Calculated properties

RPBE//r²SCAN+rVV10 gives the removal of one surface atom as H2O(g) on 4.4 HF/nm² adsorbed on fluorinated α-Al2O3(0001) with an initial bridging-F coverage of 15.3 nm⁻² (1.37 nm² cell) (remark: not checked against measurements; a rebuilt layer, which a real surface needn't reach; an upper bound) an energy of removal at the most favourable site found, using surface ligands where any are needed of 1.00 eV.